Computed values

hybrid DFT (HSE06) predicts that the (F_O–B_Si) defect complex in sinoite (disilicon dinitride oxide) (remark: shallow levels aren't counted) has a most positive stable charge state of 0 e.